Simulation summary

| Crystal | System | Functional | Remark | IR intensity per cell from the dynamic dipole normal to the surface [km/mol] |
|---|---|---|---|---|
| alpha-cristobalite SiO$_2$ (101) surface carrying 4.9 × 10¹⁴ single silanols/cm² | band of the S-H stretch of SH bonded to Hf (one mode per cell) at the reacting site after the step O-HfBr3* + H2S → O-HfBr2(SH)* + HBr (earlier: HfBr4 binds at O-H and loses Br as HBr), 1.6 nm² supercell | DFT-PBEsol | not checked against measurements; the product may have lower forms | 0.0 |